DFT results

tetragonal TiCu<sub>2</sub>Pd (P4/mmm, #123) by PET-OMat-S (machine-learned potential) (remark: doubtful: the cell and its end members may not have kept one structure) -> energy of mixing from TiPd3 and TiCu3 in the Pm-3m structure 10.81 meV/atom
CeAu2Cd (Fm-3m) by WC (remark: doubtful: the average over energy may be far from the value at the Fermi level itself, and can even change the other way) -> density of states within about 0.2 eV of the Fermi level 1.786 states/eV per atom
tetragonal CaLa<sub>2</sub>CSn (P4/mmm, #123) by HSE06 -> density of states within about 0.4 eV of the Fermi level 0.168 states/eV per atom
cubic Cs<sub>2</sub>AgAlCl<sub>6</sub> (Fm-3m, #225), on the lattice of Cs2KAlCl6 by r2SCAN -> theoretical smallest direct gap 2.933 eV
tetragonal SrLaSi<sub>4</sub> (I-4m2, #119) by rMS-RPBEl -> theoretical band gap 0.00 eV
Cs2LaLuS4 (P-3m1) by PBEsol -> energy of formation -1.87 eV per atom
cubic Ti<sub>2</sub>TaGe (Fm-3m, #225) by r2SCAN -> energy of formation -0.27 eV per atom
BaAuIn3 (I4mm) by PBEsol -> energy of formation -0.52 eV per atom